Calculated properties

Crystal, Space group, System, Theory, Remark, Result
h-boron nitride, P6₃/mmc, point defect Zr_B, G0W0 from r2SCAN + r2SCAN+rVV10 relaxation energies, less sure for a partly filled d or f shell; the host's gap may be too narrow; not converged with the cell's size; not checked against measurements, transition level above valence band (+1/0) 4.06 eV
rutile TiO2, P42/mnm, P on O's site, DD-RSH-CAM, a charge may not be stable; this method missed its lab check, transition level above valence band (+5/+4) 3.44 eV; transition level below conduction band (+5/+4) 0.64 eV
CuAu-ordered GaAlAs₂, -, "point defect Cr_Ga, chemically ordered alloy", DD-RSH-CAM, may be too deep; less sure for a partly filled d or f shell; this method missed its lab check, transition level above valence band (0/-1) 0.62 eV; transition level below conduction band (0/-1) 1.41 eV
α-aluminium oxide, R3̄c, point defect Ru_Al, DD-RSH-CAM, not converged with the cell's size; less sure for a partly filled d or f shell; a charge may not be stable; the carriers may be the host's own; the host's gap may be too wide, transition level above valence band (+3/+2) 0.24 eV; transition level below conduction band (+3/+2) 9.74 eV